Cd2Hg2SSeTe2 in Cmm2 | r2SCAN | mean separation ⟨d⟩ between mercury and its 4 closest neighbors 2.739 Å
Mg2BeHgZn2Te6 in C2 | HSE06 | mean separation ⟨d⟩ between mercury and its 4 closest neighbors 2.833 Å | mean separation ⟨d⟩ between beryllium and its 4 closest neighbors 2.471 Å